We ran rev-vdW-DF2 on adsorbed PF₂ on Al-terminated NiAl(100) (remark: an adsorbate has partly split) and found that its shortest F–Al bond length between adsorbate and surface is 1.77 Å, its shortest P–Al bond length between adsorbate and surface is 2.60 Å and its d_F–P of the adsorbed species is 2.10 Å.